1. α-cristobalite SiO2(101) with 4.9 single silanols per nm², C atom (in a molecule with no bond to the surface; bonded to 3 H and N; one of 2 alike) of intact adsorbed SiH3(NMe2), coverage 0.61 per nm²: r2SCAN on r2SCAN+rVV10 geometries Bader charge of C (ground state) 0.35 e, Bader charge of C (with the core hole, counting its charge) -0.76 e, adsorbate's gain of Bader electrons with the core hole (which overstates the charge transfer) 0.06, range of the initial-state C 1s shifts over the like atoms (highest less lowest) 0.12 eV
2. fluorinated bixbyite-type In$_2$O$_3$(111) with 3.4 F atoms/nm² in bridge sites, C atom (in C5HF6O2; bonded to O and 2 C; one of 2 alike) of reacted hexafluoroacetylacetone (enol) (split into C5HF6O2 (on In) and H (on O)), coverage 0.56 per nm²: r2SCAN on r2SCAN+rVV10 geometries (remark: other products may be lower; less sure, as electrons probably drifted into a level that the hole pulls down) Bader charge of C (with the core hole, counting its charge) -0.31 e, adsorbate's gain of Bader electrons with the core hole (which overstates the charge transfer) 0.25
3. adsorbate-free Ge(100) with buckled Ge-Ge dimers in a p(2×2) arrangement, C atom (bonded to 2 H and 2 C; one of 2 alike) of intact adsorbed Ru(EtCp)2, coverage 0.78 per nm²: r2SCAN on r2SCAN+rVV10 geometries (remark: partly dissociated, with a bond stretched by over 18%) Bader charge of C (ground state) 0.07 e, Bader charge of C (with the core hole, counting its charge) -1.11 e, adsorbate's gain of Bader electrons with the core hole (which overstates the charge transfer) 0.28, range of the initial-state C 1s shifts over the like atoms (highest less lowest) 0.15 eV
4. adsorbate-free Mo(110), C atom (bonded to H and 2 C, and to 2 Mo of the surface) of intact adsorbed 2,2,6,6-tetramethyl-3,5-heptanedione (enol), coverage 0.65 per nm²: r2SCAN on r2SCAN+rVV10 geometries Bader charge of C (ground state) -0.24 e, Bader charge of C (with the core hole, counting its charge) -1.23 e, adsorbate's gain of Bader electrons with the core hole (which overstates the charge transfer) 0.81
5. hydroxylated α-Al2O3(0001), with 15.3 bridging OH per nm², C atom (in C10H24N3W; bonded to 3 H and N; one of 2 alike) of the adsorbed product of the step O-H* + W(NtBu)2(NMe2)2 → O-W(NtBu)2(NMe2)* + HNMe2, coverage 0.73 per nm²: r2SCAN on r2SCAN+rVV10 geometries (remark: the product may have lower forms) Bader charge of C (ground state) 0.40 e, Bader charge of C (with the core hole, counting its charge) -0.75 e, adsorbate's gain of Bader electrons with the core hole (which overstates the charge transfer) 0.12, range of the initial-state C 1s shifts over the like atoms (highest less lowest) 0.10 eV
6. 0.25 ML O(fcc)/Ir(111)-(2×2), C atom (bonded to 3 H and N) of intact adsorbed HNEtMe, coverage 0.98 per nm²: r2SCAN on r2SCAN+rVV10 geometries Bader charge of C (ground state) 0.25 e, Bader charge of C (with the core hole, counting its charge) -0.82 e, adsorbate's gain of Bader electrons with the core hole (which overstates the charge transfer) 0.33
7. adsorbate-free Cu(111), C atom (bonded to 3 H and Si; one of 3 alike) of intact adsorbed SiMe3(OH), coverage 1.14 per nm²: r2SCAN on r2SCAN+rVV10 geometries (remark: the hole is probably overscreened in this small cell) Bader charge of C (with the core hole, counting its charge) -1.45 e, adsorbate's gain of Bader electrons with the core hole (which overstates the charge transfer) 0.31
8. adsorbate-free W(110), C atom (bonded to 3 H and Si; one of 3 alike) of intact adsorbed trimethyl(pyrrolidino)silane, coverage 0.88 per nm²: r2SCAN on r2SCAN+rVV10 geometries Bader charge of C (ground state) -0.80 e, Bader charge of C (with the core hole, counting its charge) -1.45 e, adsorbate's gain of Bader electrons with the core hole (which overstates the charge transfer) 0.38, range of the initial-state C 1s shifts over the like atoms (highest less lowest) 0.11 eV
9. hydroxylated hexagonal La$_2$O$_3$(0001) (10.0 OH/nm²), C atom (in C7H11HfN; bonded to H, 2 C and Hf; one of 5 alike) of the adsorbed product of the step O-H* + O-Hf(C5H5)(NMe2)2* → (O)2Hf(C5H5)(NMe2)* + HNMe2 (earlier: HfCp(NMe2)3 binds at O-H and loses NMe2 as HNMe2), coverage 0.83 per nm²: r2SCAN on r2SCAN+rVV10 geometries (remark: one of several forms of this termination; the surface is metastable, as it has a lower form; the product may have lower forms; a little less sure, as it converged slowly) Bader charge of C (with the core hole, counting its charge) -1.26 e, adsorbate's gain of Bader electrons with the core hole (which overstates the charge transfer) 0.20
10. pristine (-111) facet of m-HfO$_2$, C atom (bonded to 3 H and Si; one of 3 alike) of intact adsorbed SiMe3(OMe), coverage 0.76 per nm²: r2SCAN on r2SCAN+rVV10 geometries Bader charge of C (ground state) -0.70 e, Bader charge of C (with the core hole, counting its charge) -1.39 e, adsorbate's gain of Bader electrons with the core hole (which overstates the charge transfer) 0.08, range of the initial-state C 1s shifts over the like atoms (highest less lowest) 0.59 eV
11. fluorinated wurtzite ZnO(10-10) (F coverage 11.9 nm⁻²), C atom (bonded to 3 H and C) of intact adsorbed EtOH, coverage 0.75 per nm²: r2SCAN on r2SCAN+rVV10 geometries (remark: the surface is metastable, as it has a lower form) Bader charge of C (ground state) 0.07 e, Bader charge of C (with the core hole, counting its charge) -1.12 e, adsorbate's gain of Bader electrons with the core hole (which overstates the charge transfer) 0.10
12. 4H-carborundum, B–Al defect pair (BSi–AlSi), 4H polytype, charge 0, on the Si site with 4 C at 1.88 to 1.89 Å and the Si site with 4 C at 1.89 to 1.90 Å, atom: C with 1 B at 1.60 Å, 2 Si at 1.88 Å and 1 Al at 2.05 Å, 1.6 Å from the defect: DFT (r2SCAN) Bader charge of C (ground state) -2.56 e, change in the Bader charge of C (from the perfect crystal) 0.17 e
13. clean β-Si$_3$N$_4$(0001) slab, C atom (bonded to 3 H and Al) of intact adsorbed AlMe2(OiPr), coverage 0.67 per nm²: r2SCAN on r2SCAN+rVV10 geometries (remark: the surface is metastable, as it has a lower form; at best metastable, as a reacted form is lower) Bader charge of C (ground state) -0.78 e, Bader charge of C (with the core hole, counting its charge) -1.40 e, adsorbate's gain of Bader electrons with the core hole (which overstates the charge transfer) 0.14
14. adsorbate-free Ru(0001), C atom (bonded to H, 2 C and Hf; one of 5 alike) of intact adsorbed HfCp2Cl2, coverage 0.99 per nm²: r2SCAN on r2SCAN+rVV10 geometries (remark: partly dissociated, with a bond stretched by over 18%) Bader charge of C (ground state) -0.31 e, Bader charge of C (with the core hole, counting its charge) -1.30 e, adsorbate's gain of Bader electrons with the core hole (which overstates the charge transfer) 0.71, range of the initial-state C 1s shifts over the like atoms (highest less lowest) 0.14 eV
15. pristine (010) facet of Pnma NiSi (smallest lattice constant b), C atom (in C4H9S; bonded to 2 H and 2 C; one of 2 alike) of reacted BuSH (split into C4H9S (on Si) and H (on Si)), coverage 0.89 per nm²: r2SCAN on r2SCAN+rVV10 geometries (remark: the thin slab distorts; the surface is metastable, as it has a lower form; other products may be lower) Bader charge of C (ground state) 0.07 e, range of the initial-state C 1s shifts over the like atoms (highest less lowest) 0.26 eV
16. bare TiO$_2$ anatase (101) surface, C atom (bonded to 3 H and C) of intact adsorbed acetic acid, coverage 0.86 per nm²: r2SCAN on r2SCAN+rVV10 geometries Bader charge of C (ground state) -0.01 e, Bader charge of C (with the core hole, counting its charge) -1.13 e, adsorbate's gain of Bader electrons with the core hole (which overstates the charge transfer) 0.11
17. amorphous InGaZnO$_4$ with 6.9 OH groups/nm², C atom (in C12H33N4Zr; bonded to 3 H and N; one of 4 alike) of reacted Zr(NEtMe)4 (turned into C12H33N4Zr (with H from the slab, on Ga and O)), coverage 0.43 per nm²: r2SCAN on r2SCAN+rVV10 geometries (remark: one small patch, and a learned potential made the glass; the surface is metastable, as it has a lower form; other products may be lower) Bader charge of C (ground state) 0.34 e, Bader charge of C (with the core hole, counting its charge) -0.79 e, adsorbate's gain of Bader electrons with the core hole (which overstates the charge transfer) 0.13, range of the initial-state C 1s shifts over the like atoms (highest less lowest) 0.55 eV
18. clean (111)-oriented Cu$_2$O surface, C atom (in C11H19O2; bonded to O and 2 C; one of 2 alike) of reacted 2,2,6,6-tetramethyl-3,5-heptanedione (enol) (split into C11H19O2 (on Cu) and H (on O)), coverage 0.81 per nm²: r2SCAN on r2SCAN+rVV10 geometries (remark: another termination may be more stable; the surface is metastable, as it has a lower form; includes a rearrangement of the slab; other products may be lower) Bader charge of C (ground state) 0.75 e, range of the initial-state C 1s shifts over the like atoms (highest less lowest) 0.08 eV
19. adsorbate-free Co(0001), C atom (in C11H10Co2O5; bonded to O and Co, and to 3 Co of the surface; one of 3 alike) of the adsorbed product of the step CCTBA → CO* + C11H10Co2O5* (CCTBA dissociates at its Co-C bond), coverage 1.19 per nm²: r2SCAN on r2SCAN+rVV10 geometries (remark: the product may have lower forms) Bader charge of C (ground state) 0.56 e, Bader charge of C (with the core hole, counting its charge) -0.15 e, local spin moment of C (ground state) -0.05 μB, local spin moment of C (with the core hole) -0.12 μB, adsorbate's gain of Bader electrons with the core hole (which overstates the charge transfer) 1.05, range of the initial-state C 1s shifts over the like atoms (highest less lowest) 0.07 eV